Computed values

Within HSE, V5NiSi2 (space group P-4m2) is found to have an average DOS within approximately ±0.2 eV of the Fermi level of 0.639 states/eV per atom.
Pt4Te (space group P-421c) (lattice fixed to that of Pt4Se) was studied in GGA-PBEsol (remark: doubtful: the average over energy may be far from the value at the Fermi level itself, and can even change the other way), where its average DOS within approximately ±0.2 eV of the Fermi level equals 0.364 states/eV per atom.
Within GGA-PBEsol, TaMoCo3Al3 (space group Pmm2) is found to have an average DOS within approximately ±0.2 eV of the Fermi level of 0.885 states/eV per atom, a spin polarization near the Fermi level of -15.54 % and a max. atomic spin moment m_s of 0.997 Bohr magnetons.
Within r2SCAN+rVV10, LaP (space group Pm-3m) is found to have an average DOS within approximately ±0.2 eV of the Fermi level of 0.262 states/eV per atom and an average v_F of 3.943 10⁵ m/s.
Within LDA, Ba2YZrO6 (space group C2/m) (+2.25% (010) biaxial strain, out-of-plane dimension fixed) is found to have an average DOS within approximately ±0.2 eV of the Fermi level of 0.976 states/eV per atom.
Ta2W5 (space group C2/m) was studied in vdW-DF3-opt2, where its average DOS within approximately ±0.2 eV of the Fermi level equals 0.414 states/eV per atom.
Within vdW-DF3-opt1, Pd4Ag (space group R-3m) (ε_[11-20] = +2%, uniaxial) (remark: doubtful: the average over energy may be far from the value at the Fermi level itself, and can even change the other way) is found to have an average DOS within approximately ±0.2 eV of the Fermi level of 1.692 states/eV per atom.
MgHfNi4 (space group F-43m) (-1.2% biaxial strain in the (001) plane) was studied in r²SCAN, where its average DOS within approximately ±0.2 eV of the Fermi level equals 0.653 states/eV per atom, its strain energy equals 2.964 meV/atom and its average in-plane stress (tensile positive) equals -3.025 GPa.